gas-phase reaction SiCl(CH3)3 + cyclo[OSiH2OSiH2OSiH2] → Si(CH3)3(OSiH2OSiH2OSiH2Cl), second reactant: a molecular model of a siloxane ring of three Si; surface modeled: silica
functional: ωB97M-V//ωB97X-D3(BJ)
Eckart tunneling coefficient of the highest-lying transition state at 100 °C: 1
Eckart tunneling coefficient of the highest-lying transition state at 200 °C: 1
Eckart tunneling coefficient of the highest-lying transition state at 300 °C: 1
Eckart tunneling coefficient of the highest-lying transition state at 400 °C: 1

gas-phase reaction Hf(CH3O)3Cp + B(OH)(OSiH3)2 → Hf(OB(OSiH3)2)(CH3O)3 + CpH, second reactant: a molecular model of boron's hydroxyl; surface modeled: silica
functional: ωB97M-V//ωB97X-D3(BJ)
remark: another of the model's groups binds in the highest saddle, which may lie too low
Eckart tunneling coefficient of the highest-lying transition state at 100 °C: 3.8
Eckart tunneling coefficient of the highest-lying transition state at 200 °C: 2.2
Eckart tunneling coefficient of the highest-lying transition state at 300 °C: 1.7
Eckart tunneling coefficient of the highest-lying transition state at 400 °C: 1.5

gas-phase oxidative-addition reaction [Ir(acac)(CO)2] + CH4 → [IrH(acac)(CH3)(CO)2], acac: acetylacetonate
functional: ωB97M-V//ωB97X-D3(BJ)
Eckart tunneling coefficient of the highest-lying transition state at 100 °C: 1.9
Eckart tunneling coefficient of the highest-lying transition state at 200 °C: 1.5
Eckart tunneling coefficient of the highest-lying transition state at 300 °C: 1.3
Eckart tunneling coefficient of the highest-lying transition state at 400 °C: 1.2

vapor-phase conversion of RhCl(CO)2 and SiH3 into Rh(CO)2 and SiH3Cl by an abstraction mechanism
functional: ωB97M-V//ωB97X-D3(BJ)
Eckart tunneling coefficient of the highest-lying transition state at 100 °C: 1
Eckart tunneling coefficient of the highest-lying transition state at 200 °C: 1
Eckart tunneling coefficient of the highest-lying transition state at 300 °C: 1
Eckart tunneling coefficient of the highest-lying transition state at 400 °C: 1

silyl-transfer reaction MoOCl4 + SiH2Cl2 → MoO(SiHCl2)Cl3 + HCl in the gas phase
functional: ωB97M-V//ωB97X-D3(BJ) (ωB97X-V for some structures)
Eckart tunneling coefficient of the highest-lying transition state at 100 °C: 1.9
Eckart tunneling coefficient of the highest-lying transition state at 200 °C: 1.5
Eckart tunneling coefficient of the highest-lying transition state at 300 °C: 1.3
Eckart tunneling coefficient of the highest-lying transition state at 400 °C: 1.2

addition reaction OsO4 + SiH4 → OsH(O)3(SiH3O) in the gas phase
functional: ωB97M-V//ωB97X-D3(BJ)
Eckart tunneling coefficient of the highest-lying transition state at 100 °C: 1.1
Eckart tunneling coefficient of the highest-lying transition state at 200 °C: 1.1
Eckart tunneling coefficient of the highest-lying transition state at 300 °C: 1.1
Eckart tunneling coefficient of the highest-lying transition state at 400 °C: 1

vapor-phase ligand metathesis of MoF6 with AlCl3 giving MoClF5 and AlCl2F
functional: ωB97M-V//ωB97X-D3(BJ) (ωB97X-V for some structures)
Eckart tunneling coefficient of the highest-lying transition state at 100 °C: 1
Eckart tunneling coefficient of the highest-lying transition state at 200 °C: 1
Eckart tunneling coefficient of the highest-lying transition state at 300 °C: 1
Eckart tunneling coefficient of the highest-lying transition state at 400 °C: 1

gas-phase reaction SiCl3(CH2CH2CH3) + SiH(OSiH3)3 → Si(OSiH3)3(SiCl2(CH2CH2CH3)) + HCl, second reactant: a molecular model of a hydride; surface modeled: silica
functional: ωB97M-V//ωB97X-D3(BJ)
Eckart tunneling coefficient of the highest-lying transition state at 100 °C: 1.7
Eckart tunneling coefficient of the highest-lying transition state at 200 °C: 1.4
Eckart tunneling coefficient of the highest-lying transition state at 300 °C: 1.2
Eckart tunneling coefficient of the highest-lying transition state at 400 °C: 1.2

gas-phase reaction MoOCl4 + cyclo[CH2SiH2CH2SiH2] → MoO(CH2SiH2CH2SiH2Cl)Cl3, second reactant: a molecular model of a carbosilane ring of two Si; surface modeled: a low-k organosilicate
functional: ωB97M-V//ωB97X-D3(BJ) (ωB97X-V for some structures)
Eckart tunneling coefficient of the highest-lying transition state at 100 °C: 1
Eckart tunneling coefficient of the highest-lying transition state at 200 °C: 1
Eckart tunneling coefficient of the highest-lying transition state at 300 °C: 1
Eckart tunneling coefficient of the highest-lying transition state at 400 °C: 1

ligand-exchange reaction Rh(CH2CHCH2)3(g) + SiH3N(CH3)2(g) → Rh(CH2CHCH2)2(N(CH3)2)(g) + SiH3CH2CHCH2(g)
functional: ωB97M-V//ωB97X-D3(BJ)
Eckart tunneling coefficient of the highest-lying transition state at 100 °C: 1
Eckart tunneling coefficient of the highest-lying transition state at 200 °C: 1
Eckart tunneling coefficient of the highest-lying transition state at 300 °C: 1
Eckart tunneling coefficient of the highest-lying transition state at 400 °C: 1

the gas-phase ligand exchange WCl6 + SiH2I2 → WCl5I + SiH2ClI
functional: ωB97M-V//ωB97X-D3(BJ)
Eckart tunneling coefficient of the highest-lying transition state at 100 °C: 1
Eckart tunneling coefficient of the highest-lying transition state at 200 °C: 1
Eckart tunneling coefficient of the highest-lying transition state at 300 °C: 1
Eckart tunneling coefficient of the highest-lying transition state at 400 °C: 1

vapor-phase oxidative addition (OA) step Mo(CO)5 + Si2H6 → Mo(SiH3)2(CO)5
functional: ωB97M-V//ωB97X-D3(BJ) (ωB97X-V for some structures)
Eckart tunneling coefficient of the highest-lying transition state at 100 °C: 1
Eckart tunneling coefficient of the highest-lying transition state at 200 °C: 1
Eckart tunneling coefficient of the highest-lying transition state at 300 °C: 1
Eckart tunneling coefficient of the highest-lying transition state at 400 °C: 1

the gas-phase reaction Ru(dmbd)(CO)2 + cyclo[NHSiH2NHSiH2] → RuH(cyclo[NSiH2NHSiH2])(dmbd)(CO)2, second reactant: a molecular model of a silazane ring of two Si; surface modeled: silicon nitride; dmbd: 2,3-dimethylbutadiene
functional: ωB97M-V//ωB97X-D3(BJ)
Eckart tunneling coefficient of the highest-lying transition state at 100 °C: 2.3
Eckart tunneling coefficient of the highest-lying transition state at 200 °C: 1.7
Eckart tunneling coefficient of the highest-lying transition state at 300 °C: 1.4
Eckart tunneling coefficient of the highest-lying transition state at 400 °C: 1.3

the gas-phase abstraction Ru(EtCp)(dmpd) + H → Ru(cyclo[C(CHCH3)CHCHCHCH])(dmpd) + H2, dmpd: 2,4-dimethylpentadienyl
functional: ωB97M-V//ωB97X-D3(BJ)
Eckart tunneling coefficient of the highest-lying transition state at 100 °C: 3.2
Eckart tunneling coefficient of the highest-lying transition state at 200 °C: 2
Eckart tunneling coefficient of the highest-lying transition state at 300 °C: 1.6
Eckart tunneling coefficient of the highest-lying transition state at 400 °C: 1.4

vapor-phase ligand metathesis of SiH2I2 with SiH2Cl2 giving SiHClI2 and SiH3Cl
functional: ωB97M-V//ωB97X-D3(BJ)
Eckart tunneling coefficient of the highest-lying transition state at 100 °C: 1
Eckart tunneling coefficient of the highest-lying transition state at 200 °C: 1
Eckart tunneling coefficient of the highest-lying transition state at 300 °C: 1
Eckart tunneling coefficient of the highest-lying transition state at 400 °C: 1

gas-phase reaction Hf(CH3O)3Cp + HOSiH2OSiH2OH → Hf(OSiH2OSiH2OH)(CH3O)3 + CpH, path: direct proton transfer from the second OH; second reactant: a molecular model of a pair of neighbouring silanols; surface modeled: silica
functional: ωB97M-V//ωB97X-D3(BJ)
Eckart tunneling coefficient of the highest-lying transition state at 100 °C: 1
Eckart tunneling coefficient of the highest-lying transition state at 200 °C: 1
Eckart tunneling coefficient of the highest-lying transition state at 300 °C: 1
Eckart tunneling coefficient of the highest-lying transition state at 400 °C: 1

gas-phase ligand exchange Al(CH3CH(CH3)O)(CH3)2 + Si2H6 → AlH(CH3)2 + CH3CH(CH3)OSiH2SiH3
functional: ωB97M-V//ωB97X-D3(BJ)
Eckart tunneling coefficient of the highest-lying transition state at 100 °C: 1
Eckart tunneling coefficient of the highest-lying transition state at 200 °C: 1
Eckart tunneling coefficient of the highest-lying transition state at 300 °C: 1
Eckart tunneling coefficient of the highest-lying transition state at 400 °C: 1

gas-phase reaction Hf(CH3)2Cp2 + Si(OH)2(OSiH3)2 → Hf(OSi(OH)(OSiH3)2)(CH3)2Cp + CpH, second reactant: a molecular model of a geminal silanol; surface modeled: silica
functional: ωB97M-V//ωB97X-D3(BJ)
Eckart tunneling coefficient of the highest-lying transition state at 100 °C: 3
Eckart tunneling coefficient of the highest-lying transition state at 200 °C: 1.9
Eckart tunneling coefficient of the highest-lying transition state at 300 °C: 1.6
Eckart tunneling coefficient of the highest-lying transition state at 400 °C: 1.4

vapor-phase ligand metathesis of RhCl(PF3)2 with Al(CH3)3 giving Rh(CH3)(PF3)2 and Al(CH3)2Cl
functional: ωB97M-V//ωB97X-D3(BJ)
Eckart tunneling coefficient of the highest-lying transition state at 100 °C: 1
Eckart tunneling coefficient of the highest-lying transition state at 200 °C: 1
Eckart tunneling coefficient of the highest-lying transition state at 300 °C: 1
Eckart tunneling coefficient of the highest-lying transition state at 400 °C: 1

vapor-phase conversion of Al(CH3)2Cl and CH3 into Al(CH2)(CH3)Cl and CH4 by an abstraction mechanism
functional: ωB97M-V//ωB97X-D3(BJ)
Eckart tunneling coefficient of the highest-lying transition state at 100 °C: 9.2
Eckart tunneling coefficient of the highest-lying transition state at 200 °C: 3.6
Eckart tunneling coefficient of the highest-lying transition state at 300 °C: 2.3
Eckart tunneling coefficient of the highest-lying transition state at 400 °C: 1.8

the gas-phase protolysis Rh(CH2CHCH2)3 + HN(CH3)2 → Rh(CH2CHCH2)2(N(CH3)2) + CH3CHCH2
functional: ωB97M-V//ωB97X-D3(BJ)
Eckart tunneling coefficient of the highest-lying transition state at 100 °C: 1.1
Eckart tunneling coefficient of the highest-lying transition state at 200 °C: 1
Eckart tunneling coefficient of the highest-lying transition state at 300 °C: 1
Eckart tunneling coefficient of the highest-lying transition state at 400 °C: 0.99

gas-phase reaction Mo(CO)5 + cyclo[NHSiH2NHSiH2] → MoH(cyclo[NSiH2NHSiH2])(CO)5, second reactant: a molecular model of a silazane ring of two Si; surface modeled: silicon nitride
functional: ωB97M-V//ωB97X-D3(BJ)
Eckart tunneling coefficient of the highest-lying transition state at 100 °C: 2.2
Eckart tunneling coefficient of the highest-lying transition state at 200 °C: 1.6
Eckart tunneling coefficient of the highest-lying transition state at 300 °C: 1.4
Eckart tunneling coefficient of the highest-lying transition state at 400 °C: 1.3

RhH(CO)4 + SiH2 → Rh(SiH3)(CO)4 (insertion, gas phase)
functional: ωB97M-V//ωB97X-D3(BJ)
Eckart tunneling coefficient of the highest-lying transition state at 100 °C: 1
Eckart tunneling coefficient of the highest-lying transition state at 200 °C: 1
Eckart tunneling coefficient of the highest-lying transition state at 300 °C: 1
Eckart tunneling coefficient of the highest-lying transition state at 400 °C: 1

silyl-transfer reaction Nb(CH3)3Cl2 + SiH4 → Nb(SiH3)(CH3)2Cl2 + CH4 in the gas phase
functional: ωB97M-V//ωB97X-D3(BJ)
Eckart tunneling coefficient of the highest-lying transition state at 100 °C: 1.7
Eckart tunneling coefficient of the highest-lying transition state at 200 °C: 1.4
Eckart tunneling coefficient of the highest-lying transition state at 300 °C: 1.2
Eckart tunneling coefficient of the highest-lying transition state at 400 °C: 1.2